DFT results

gas-phase ion-pair dissociation e⁻ + WCl6 → WCl5⁺ + Cl⁻ + e⁻
functional: PBE0-D3(BJ)//ωB97X-D3(BJ)
remark: not checked against measurements
thermochemical threshold energy at 0 K: 7.20 eV

gas-phase dissociative ionization e⁻ + Ru(allyl)Br → RuBr⁺ + allyl + 2 e⁻
functional: PBE0-D3(BJ)//ωB97X-D3(BJ)
remark: not checked against measurements
thermochemical threshold energy at 0 K: 11.10 eV

gas-phase electron-impact dissociative ionization e + PO2Br → POBr⁺ + O + 2e
functional: CCSD(T)//ωB97X-D3(BJ)
remark: not checked against measurements
thermochemical threshold energy at 0 K: 15.55 eV

gas-phase dissociative ionization e⁻ + AlMe2(OMe) → AlMe2 + OCH3⁺ (rearranged) + 2 e⁻
functional: ωB97M-V//ωB97X-D3(BJ)
remark: not checked against measurements
thermochemical threshold energy at 0 K: 12.21 eV

gas-phase DI process e⁻ + SnF(NH2)2 → 2e⁻ + SnF(NH2)⁺ + NH2
functional: CCSD(T)//ωB97X-D3(BJ)
remark: not checked against measurements
thermochemical threshold energy at 0 K: 10.22 eV

gas-phase ion-pair formation e⁻ + Mg(allyl)2 → Mg(allyl)⁺ + allyl⁻ + e⁻
functional: r²SCAN-D4//ωB97X-D3(BJ)
remark: not checked against measurements
thermochemical threshold energy at 0 K: 8.45 eV

gas-phase ion-pair dissociation e⁻ + CrOCl3 → CrCl3⁺ + O⁻ + e⁻
functional: ωB97M-V//ωB97X-D3(BJ)
remark: not checked against measurements; unsure, as CCSD(T) disagrees
thermochemical threshold energy at 0 K: 12.52 eV

gas-phase ion-pair formation e⁻ + Ru(allyl)Cl(CO)2 → Ru(allyl)(CO)2⁺ + Cl⁻ + e⁻
functional: r²SCAN-D4//ωB97X-D3(BJ)
remark: not checked against measurements
thermochemical threshold energy at 0 K: 6.96 eV

electron-impact dissociative attachment of SiH(NCO) gas forming Si(NCO) and H⁻
functional: PBE0-D3(BJ)//ωB97X-D3(BJ)
remark: not checked against measurements
thermochemical threshold energy at 0 K: 2.35 eV

gas-phase dissociative ionization e⁻ + InMeBr2 → InMeBr⁺ + Br + 2 e⁻
functional: CCSD(T)//ωB97X-D3(BJ)
remark: not checked against measurements
thermochemical threshold energy at 0 K: 10.26 eV

the gas-phase dissociative electron attachment e⁻ + SbI3 → SbI2 + I⁻
functional: CCSD(T)//ωB97X-D3(BJ)
remark: not checked against measurements
thermochemical threshold energy at 0 K: -0.96 eV

gas-phase dissociative electron attachment e⁻ + Se(tBu)Cl → SeCl⁻ + tBu
functional: ωB97M-V//ωB97X-D3(BJ)
remark: not checked against measurements
thermochemical threshold energy at 0 K: 0.11 eV